Simulation summary

Task: estimate the transition-state theory on optB88-vdW//r2SCAN+rVV10 result for the reaction C5H13O2Si* + H2 → C5H14O2Si + H* at a full inhibitor layer of trimethoxy(propyl)silane (bound by Si(nPr)(OMe)3 → SiC5H13O2* + CH2O* + ½ H2; 2.0 per nm²) on W (110), bare (1.48 nm² cell, gas at 10 Pa) (remark: r2SCAN+rVV10 missed its lab check on layers' densities and losses; a higher saddle may lie on the way; the loss may only thin the layer; the reference surface relaxed to a lower form).
Answer: log10 of the site-normalised net rate (s⁻¹) at 150 °C, parallel reactions not considered -5.9, log10 of the site-normalised net rate (s⁻¹) at 250 °C, parallel reactions not considered -2.5, log10 of the site-normalised net rate (s⁻¹) at 350 °C, parallel reactions not considered -0.5 and log10 of the site-normalised net rate (s⁻¹) at 450 °C, parallel reactions not considered 0.8